Calculated properties

Within PBEsol, Ag_Zn in Al2CeZn2 (space group I4/mmm) (site fraction 1/10) is found to have a substitution energy of 0.25 eV.
Within HSE06, Sn_Sb (site 1 of 2) in In6NPSb4 (space group Pmm2) (site fraction 1/8) is found to have a substitution energy of 0.92 eV.
Li_Al in B2 rhodium aluminide (space group Pm-3m) (site fraction 1/16) was studied in PET-MAD-S 1.6 (machine-learned potential), where its substitution energy equals 0.88 eV.
Within HSE06, Sc_Zn in zinc-blende ZnTe (site fraction 1/16) (remark: doubtful: it includes the strain energy of another functional's geometry) is found to have a substitution energy of 0.01 eV.
N substituting for O (4-fold site) in SrPuO4 (space group R-3m) (1 in 16) was studied in MACE-MPA-0 (machine-learned potential), where its substitution energy equals 4.18 eV.
Within PBEsol, Cd substituting for Zn in SrMgZn (space group P-6m2) (1 in 12) is found to have a substitution energy of -0.29 eV.
Zn_In in AgHfInPd (space group F-43m) (site fraction 1/8) was studied in PBEsol (remark: doubtful), where its substitution energy equals 0.28 eV.
Au_Ge in rhombohedral germanium telluride (site fraction 1/16) was studied in AM05 (remark: doubtful: it includes the strain energy of another functional's geometry), where its substitution energy equals 1.04 eV.
Within PBEsol, Ni_Ir (site 2 of 2) in CrIr6Ti (space group P-6m2) (site fraction 1/18) is found to have a substitution energy of 0.39 eV.
Within HSE06, Cd_Zn in Sb3Ti2Zn (space group P-4m2) (site fraction 1/4) is found to have a substitution energy of 0.67 eV.
Within LDA, Cl_S (site 3 of 6) in S6Sn3Te2Ti (space group P3m1) (site fraction 1/24) (remark: doubtful: it includes the strain energy of another functional's geometry) is found to have a substitution energy of -0.30 eV.
Within HSE06, Re_Mo in Fe3Hf2Mo (space group R-3m) (site fraction 1/4) (remark: not the ground state; doubtful: it includes the strain energy of another functional's geometry) is found to have a substitution energy of -0.81 eV.
Ru_Rh in fcc rhodium (site fraction 1/27) was studied in LDA (remark: doubtful: it includes the strain energy of another functional's geometry), where its substitution energy equals -0.05 eV.
Within OFR2, Mn_Sb (site 3 of 3) in hexagonal Sb2Te (site fraction 1/24) (remark: doubtful: it includes the strain energy of another functional's geometry) is found to have a substitution energy of 1.14 eV.
Within PBEsol, Co_Mn in Cr2MnV (space group I4/mmm) (site fraction 1/8) is found to have a substitution energy of 0.56 eV.
As_Ge (6-fold site) in CuGe2Mn2 (space group P2/c) (site fraction 1/12) was studied in LDA (remark: doubtful: it includes the strain energy of another functional's geometry), where its substitution energy equals -0.08 eV.